First-principles data

compound & system & functional & remark & log10 of the net rate per site in s⁻¹, ignoring competing reactions (250 °C) & log10 of the net rate per site in s⁻¹, ignoring competing reactions (400 °C) & log10 of the net rate per site in s⁻¹, ignoring competing reactions (550 °C) \\
\hline
amorphous SiO$_2$ with 4.1 OH/nm² & reaction O-[C5H15N2Si]* + MoCl5 → O-MoCl4* + [C5H15N2Si]Cl at a full inhibitor layer of tris(dimethylamino)(methyl)silane (bound by SiMe(NMe2)3 + H* → SiC5H15N2* + C2H7N; 1.4 per nm²), less one molecule per cell,, 1.45 nm² cell, gas at 10 Pa & transition-state theory on optB88-vdW//r2SCAN+rVV10 & not checked against measurements; one patch of a glass that a learned potential made; the slab has a lower form; with estimated vibrations & -17.4 & -13.7 & -11.4 \\